free-standing (011) slab of polar orthorhombic (Pca21) ZrO2 with 8 cation layers, polar axis c, with 2 H2O taken up on each face per 38 Å² cell | PBEsol on r²SCAN+rVV10 geometries (remark: not checked against measurements; it may have no barrier to the lower form; sensitive to the arrangement of H; only metastable) | E_vac(P+ face) − E_vac(P− face) -1.88 eV
dissociation of adsorbed CH3CHNCH3 into adsorbed CH3CNCH3 and adsorbed H on the Ru/Si-terminated (110) surface of CsCl-type RuSi | harmonic transition-state theory on optB88-vdW//rev-vdW-DF2 (remark: the same calculation in rev-vdW-DF2 missed its lab check on barriers) | log10 k_f(200 °C) in s⁻¹ 7.9 | log10 k_f(300 °C) in s⁻¹ 8.6 | log10 k_f(400 °C) in s⁻¹ 9.2 | log10 of the backward rate constant in site⁻¹ s⁻¹ at 300 °C and unit coverages 7.3 | log10 of the reactive sticking probability at 300 °C 0.0
slab model of the orthorhombic Pbcn HfO2 (010) surface (free-standing, 6 cation layers), indexed on a 4.9 × 5.7 × 5.2 Å cell, bare | one-shot HSE06 on r²SCAN+rVV10 orbitals and geometries (remark: not checked against measurements; the k-mesh can miss a band edge) | bulk-referenced electron affinity (average of the two surfaces) 1.98 eV
zinc-blende GaAs, O–As defect pair (OAs–AsGa), in its lowest form at each charge | DD-r²SCAN | min eig(P_ij), elastic dipole tensor, q = +1, E_F − E_VBM = 0 (positive for expansion) -13.9 eV | intermediate principal double-force moment of the defect (elastic dipole, positive = expansive), charge +1, Fermi level at the top of the valence band -13.9 eV | most positive principal value of the elastic dipole tensor for charge state +1, Fermi level pinned at the VBM (positive for an expansive defect) 6.2 eV